[r2SCAN meta-GGA] VFe5Al2 in I4/mmm: states at the Fermi level = 0.60 per eV per atom